We ran r2SCAN meta-GGA on strontium zirconium nitride (SrZrN2) (R-3m, no. 166) and found that its ρ is 5.89 g/cm³ and its cohesive energy is 5.83 eV per atom.
We ran r2SCAN meta-GGA on aluminium niobate (F-43m, no. 216) and found that its ρ is 2.16 g/cm³, its energy above the lowest-energy combination of other phases is 115 meV per atom and its cohesive energy is 6.54 eV per atom.